First-principles data

## Li5Mg3MoO8F (space group R3)
r2SCAN meta-GGA results
total magnetic moment per atom: 0.00 Bohr magnetons per atom

## Fe2BeB2 (space group Cmmm)
r2SCAN meta-GGA results
total magnetic moment per atom: 0.00 Bohr magnetons per atom

## SrBe2CrN4 (space group P31c)
r2SCAN meta-GGA results
total magnetic moment per atom: 0.00 Bohr magnetons per atom

## ScCo3Al2 (space group P-3m1)
DFT (PBE) results
total magnetic moment per atom: 0.00 Bohr magnetons per atom

## CsFeCrF7 (space group P21)
r²SCAN+rVV10 results
remark: the magnetic order is undecided
total magnetic moment per atom: 0.20 Bohr magnetons per atom

## K3Ba2CaBi3 (space group Imm2)
vdW-DF-cx results
total magnetic moment per atom: 0.00 Bohr magnetons per atom

## CaCuF4 (space group I4/mcm)
r2SCAN meta-GGA results
total magnetic moment per atom: 0.00 Bohr magnetons per atom

## Mo2C (space group P-3m1)
DFT (PBE) results
total magnetic moment per atom: 0.00 Bohr magnetons per atom